Computed values

Formula  Symmetry  Functional  Remark  Net moment [μB/atom]
SmCoGa₄ intermetallic  Cmcm, #63  r2SCAN+rVV10  4f moments left out  0.00
La3ZnAlS7  P63  HSE06 hybrid DFT  -  0.00
RbP₃O₈  Pc, #7  r2SCAN meta-GGA  -  0.00
zirconium nitride (Zr₁₅N₁₆)  P1̄, #2  r2SCAN meta-GGA  -  0.00
manganese vanadium oxide (MnVO₄)  Imma, #74  r2SCAN meta-GGA  -  0.00
zirconium cadmium nitride (Zr₂CdN)  P6₃/mmc, #194  r2SCAN meta-GGA  -  0.00
stannite Cu₂HgGeTe₄  -  r2SCAN meta-GGA  -  0.00
magnesium iridium silicide (Mg₂IrSi)  P6₃/mmc, #194  DFT-LDA  -  0.00